Calculated properties

Within DD-PBE0 on HSE06 geometries, a Na atom occupying an Al lattice site in corundum (Al₂O₃) (0 charge state, S = 1, near-C1 symmetry) is found to have a net spin on all the Al atoms of -0.03 electrons, a net spin on all the Na atoms of 0.03 electrons and a net spin on all the O atoms of 2.00 electrons.